Computed values

Compound & Space group & System & Method & Shortest interatomic distance d(Zn–Te) at the highest stress for pairs that were neighbours before straining [angstrom] & Length of the longest original Zn–Te bond at the stress maximum [angstrom] \\
\hline
ZnTe & F-43m, No. 216 & in tension along [110], other stresses relaxed & r2SCAN & 2.6 & 2.97 \\